Q: What does HISS give for an As vacancy with added Cl near the interface of Al2O3 on As-terminated In0.5Ga0.5As(001) (1.1 Å into the In0.5Ga0.5As from interface 1, the upper As-terminated (001) face of In0.5Ga0.5As against Al2O3) (remark: one site in one model; not checked against measurements)?
A: The passivation reaction energy Er (products minus reactants) using Cl₂ molecules as the reference, with the Fermi level halfway between the In₀.₅Ga₀.₅As band edges is -2.83 eV and the passivation reaction energy (negative if exothermic) from HCl, releasing 1/2 H₂, Fermi level at mid-gap of In₀.₅Ga₀.₅As is -1.81 eV.